Calculated properties

bare Ge(001)-2×1 surface, reaction PH3(g) → PH2* + H* (dissociative adsorption) at neighbouring atoms of two dimers in one row (bare Ge and bare Ge), A = 2.56 nm² per surface cell by transition-state theory on HSE06-D3(BJ)//r2SCAN+rVV10 (remark: r2SCAN+rVV10 missed its lab check on barriers) => lg(r/s⁻¹) per free surface site, gas → TS, 1 Torr, 500 °C 4.5, log10 of the rate constant in s⁻¹ from the adsorbed state at 300 °C 6.5, log10 of the rate constant in s⁻¹ from the adsorbed state at 400 °C 7.4, log10 of the rate constant in s⁻¹ from the adsorbed state at 500 °C 8.0
reduced-density amorphous InGaZnO4 (ρ = 4.75 g cm⁻³), Ga atom (bonded to 4 O; 3.52 Å from the defect) at interstitial H (charge -1; as H on metal; nearest metals In at 1.9 Å, Zn at 1.9 Å, In at 2.3 Å, Ga at 3.1 Å and In at 3.3 Å) by LAK on r2SCAN geometries (remark: such values missed their lab check; a learned potential made the glass; usually not the lowest form at this charge; includes a lasting rearrangement of the glass) => ⁷¹Ga QCC (C_Q) 8.3 MHz
w-AlN:Lu with Lu at 16.7% of cation sites, (0001) film, equibiaxial strain 0%, one SQS realization, cell contents Al40Lu8N48 by r2SCAN+rVV10 (remark: not checked against measurements) => a 3.207 Å, cell length c 5.047 Å
palladium silicide (Pd2Si) (P-62m), exactly stoichiometric by RPBE + transition-state theory with r2SCAN vibrations (remark: the same calculation in r2SCAN missed its lab check on diffusion in compounds; the vibrations may not be converged with the k-points; a lower path may exist; may depend on the cell's size; the crystal distorts easily, so it may depend on the cell; may be far off, as the crystal is nearly unstable) => lg(D⊥c/(cm²/s)) for net, non-tracer transport of complete formula units, T = 100 °C -40.2, lg(D⊥c/(cm²/s)) for net, non-tracer transport of complete formula units, T = 300 °C -27.5, lg(D⊥c/(cm²/s)) for net, non-tracer transport of complete formula units, T = 400 °C -23.8